Simulation summary

According to hybrid DFT (HSE06), the (100) facet of CdHg<sub>2</sub>STe<sub>2</sub> (No. 44) (8.9 Å thick) has a calculated E<sub>g</sub> of 1.21 eV.
According to HISS, Cd<sub>3</sub>Se<sub>2</sub>Te (No. 44) has a calculated E<sub>g</sub> of 1.64 eV.
At the HSE12s level, the (010) facet of Cu<sub>2</sub>HgGeSSe<sub>3</sub> (No. 8) (12.1 Å thick) shows a calculated E<sub>g</sub> of 1.37 eV.
At the HSEsol level, the (100) facet of ScNiCu (No. 63) (7.9 Å thick) shows a calculated E<sub>g</sub> of 0.00 eV.
At the r²SCANh level, CsRbMg<sub>4</sub>Hg<sub>4</sub>As<sub>6</sub> (No. 69) shows a calculated E<sub>g</sub> of 0.64 eV.
At the DFT (r2SCAN) level, the (100) surface of InTeS (Cmcm) (7.8 Å film) shows a calculated E<sub>g</sub> of 0.00 eV.
At the hybrid DFT (HSE06) level, the (110) facet of TaCu<sub>2</sub>Zn<sub>3</sub> (No. 123) (4.0 Å thick) shows a calculated E<sub>g</sub> of 0.00 eV.
According to hybrid DFT (HSE06), the (100) facet of Ta<sub>3</sub>Mo<sub>5</sub> (No. 107) (9.0 Å thick) has a calculated E<sub>g</sub> of 0.00 eV.